crystal  case  theory  remark  energy relative to the polar Pca21 film [meV per formula unit]
HfO₂, o-phase, Pbca, antipolar  polar-phase (101) in-plane lattice, ε_∥ = -1%, this phase in its lowest-energy epitaxial orientation  HSE06 on r2SCAN+rVV10 geometries  not checked against measurements  -19.3
Ce-doped antipolar orthorhombic Pbca Hf₀.₅Zr₀.₅O₂ with 6.25% of the cation sites occupied by Ce  lattice-matched to the polar phase's (111) plane under +1% biaxial strain, own minimum-energy orientation, cation disorder from a single Hf₁₅Zr₁₅Ce₂O₆₄ SQS  LDA  not checked against measurements  -10.2
m-phase Hf₀.₅Zr₀.₅O₂ (P21/c) with a titanium content of 6.25% of all cations  lattice-matched to the polar phase's (111) plane under +2% biaxial strain, own minimum-energy orientation, cation disorder from a single Hf₁₅Zr₁₅Ti₂O₆₄ SQS  r2SCAN+rVV10  not checked against measurements  -13.3
antipolar orthorhombic (Pbca) HfO₂ doped with 3.12 cat.% Sr, charge-compensated by oxygen vacancies on 1.56% of the O sites  lattice-matched to the polar phase's (111) plane under -3% biaxial strain, own minimum-energy orientation, cation disorder from a single Hf₃₁SrO₆₃ SQS  PBEsol  not checked against measurements  -29.0
Pca2₁ Hf₀.₅Zr₀.₅O₂ with 6.25% Gd on cation sites, compensated by vacancies on 1.56% of O sites  lattice-matched to the polar phase's (111) plane under 0% biaxial strain, own minimum-energy orientation, cation disorder from a single Hf₁₅Zr₁₅Gd₂O₆₃ SQS  r²SCAN  not checked against measurements  0.0
Pca2₁ Hf₀.₅Zr₀.₅O₂ with 3.12% Mg on cation sites, compensated by vacancies on 1.56% of O sites  lattice-matched to the polar phase's (111) plane under +1% biaxial strain, own minimum-energy orientation, cation disorder from a single Zr₁₆Hf₁₅MgO₆₃ SQS  r²SCAN  not checked against measurements  0.0
Hf₀.₅Zr₀.₅O₂ in the polar orthorhombic Pca2_1 phase  lattice-matched to the polar phase's (111) plane under +3% biaxial strain, own minimum-energy orientation, cation disorder from a single Hf₁₆Zr₁₆O₆₄ SQS  LDA  not checked against measurements  0.0
monoclinic (P21/c) HfO2 with Mg on 3.12% of the cation sites and compensating vacancies on 1.56% of the O sites  clamped to the polar phase's (111) plane at -1% biaxial strain, in its own lowest orientation, one quasi-random Hf31MgO63 cell  LDA  not checked against measurements; the monoclinic phase is strongly distorted  39.4
tetragonal polymorph of ZrO₂ (P42/nmc) with 6.25% of its cation sites taken by Y and 6.25% by Ta  lattice-matched to the polar phase's (001) plane under 0% biaxial strain, own minimum-energy orientation, cation disorder from a single Zr₂₈Y₂Ta₂O₆₄ SQS  LDA  the same calculation in r2SCAN+rVV10 missed its lab check  15.3
centrosymmetric orthorhombic (Pbcn) HfO₂ with Ba dopants on 3.12% of the metal sites and dopant-compensating vacancies on 1.56% of the O sites  lattice-matched to the polar phase's (001) plane under -2% biaxial strain, own minimum-energy orientation, cation disorder from a single Hf₃₁BaO₆₃ SQS  r²SCAN  not checked against measurements  -2.7
polar orthorhombic (Pca21) Hf0.5Zr0.5O2 with Ga on 6.25% of the cation sites and compensating vacancies on 1.56% of the O sites  clamped to the polar phase's (001) plane at -3% biaxial strain, in its own lowest orientation, one quasi-random Hf15Zr15Ga2O63 cell  LDA  not checked against measurements  -59.7
P21/c monoclinic phase of ZrO₂ with Ba dopants at 3.12% of cation sites and charge-neutralizing O vacancies at 1.56% of sites  lattice-matched to the polar phase's (111) plane under +1% biaxial strain, own minimum-energy orientation, cation disorder from a single Zr₃₁BaO₆₃ SQS  r²SCAN  not checked against measurements  21.3
ZrO₂ (Pca2₁) doped with Ce at 6.25% of the cation sublattice  lattice-matched to the polar phase's (001) plane under +1% biaxial strain, own minimum-energy orientation, cation disorder from a single Zr₃₀Ce₂O₆₄ SQS  HSE06 on r2SCAN+rVV10 geometries  not checked against measurements  -5.1
Pca2₁ ZrO₂ with 6.25% Al on cation sites, compensated by vacancies on 1.56% of O sites  lattice-matched to the polar phase's (001) plane under +1% biaxial strain, own minimum-energy orientation, cation disorder from a single Zr₃₀Al₂O₆₃ SQS  HSE06 on r2SCAN+rVV10 geometries  not checked against measurements  -4.9
polar orthorhombic (Pca21) Hf0.5Zr0.5O2 with Ca on 3.12% of the cation sites and compensating vacancies on 1.56% of the O sites  clamped to the polar phase's (111) plane at 0% biaxial strain, in its own lowest orientation, one quasi-random Zr16Hf15CaO63 cell  PBEsol  not checked against measurements  0.0
ZrO₂, o-phase, Pbca, antipolar  polar-phase (001) in-plane lattice, ε_∥ = +2%, this phase in its lowest-energy epitaxial orientation  PBEsol  not checked against measurements  -17.0